First-principles data

With PET-OMat-S (machine-learned potential), we obtain for Mn2Ir4InAl (space group P4/mmm) a second-order elastic constant C44 of 127.5 GPa, a Hill-averaged Poisson ratio of 0.315, a speed of sound (longitudinal, polycrystalline) of 4.810 km s⁻¹, a transverse elastic wave velocity in the polycrystal of 2.502 km s⁻¹ and a Debye characteristic temperature from elastic data of 340.3 K.